Q: What does r²SCAN give for Na₃B₄C₄ in P6̄m2?
A: The cell volume per atom is 10.2 A^3/atom.

Task: estimate the HSE06+D3 result for the thallium neodymium oxide TlNdO₃ in R3̄.
Answer: cell volume per atom 15.0 A^3/atom

Task: estimate the r2SCAN+rVV10 result for AlInCuNaTe₄ in I4̄.
Answer: cell volume per atom 31.7 A^3/atom

Task: estimate the r²SCAN result for the indium sulfide In₄S₃ in Pnnm.
Answer: cell volume per atom 27.8 A^3/atom

Task: estimate the r²SCAN result for Hf2S in P63/mmc.
Answer: cell volume per atom 19.4 A^3/atom

Task: estimate the r2SCAN+U result for the zinc nickel oxide Zn₃Ni₁₃O₁₆ in Im3̄m.
Answer: cell volume per atom 9.2 A^3/atom

Q: What does r²SCAN give for the protactinium technetium germanide PaTcGe in P4/nmm?
A: The cell volume per atom is 20.2 A^3/atom.

Task: estimate the r²SCAN result for the sodium lanthanum platinum oxide NaLaPt₂O₆ in P2₁/m.
Answer: cell volume per atom 12.1 A^3/atom

Task: estimate the r²SCAN result for kesterite copper magnesium tin selenide.
Answer: cell volume per atom 24.0 A^3/atom

Task: estimate the HSE result for GaSrBaSbO₆ in F4̄3m.
Answer: cell volume per atom 12.6 A^3/atom

Task: estimate the r²SCAN result for the actinium magnesium silicide AcMg₂Si₂ in P4/mmm.
Answer: cell volume per atom 23.0 A^3/atom

Task: estimate the r²SCAN result for the calcium mercury antimonide Ca₃Hg₃Sb₄ in Cmc2₁.
Answer: cell volume per atom 29.4 A^3/atom